## 4H-Au (P63/mmc), started as P63/mmc
PET-OMAD-S (machine-learned potential) results
energy relative to the face-centred cubic (fcc) structure: 2.88 meV/atom